MgHfPb2O6 (F-43m) by HSE06 → formation energy -1.74 eV per atom
NiAuSb4 (P4/mmm) by SCAN (remark: doubtful: it includes the strain energy of another functional's geometry) → formation energy -0.01 eV per atom
MnTiF6 (P-1) by PBEsol → formation energy -3.02 eV per atom
tetragonal Rh₂Co₃ (I4/mmm) by WC → formation energy 0.07 eV per atom
CuPt-ordered In₂AsSb by PBEsol → formation energy -0.11 eV per atom
trigonal Zr₅Se₆Te₄ (P-3m1) by r2SCAN (remark: doubtful: it includes the strain energy of another functional's geometry) → formation energy -1.36 eV per atom
Ag3AuSb4Te4 (P-1), P-1 order with 33% unlike pairs by HSE06 (remark: doubtful: it includes the strain energy of another functional's geometry) → formation energy -0.03 eV per atom
trigonal In₆P₄AsSb (P3m1) by PBEsol (remark: doubtful: it includes the strain energy of another functional's geometry) → formation energy -0.15 eV per atom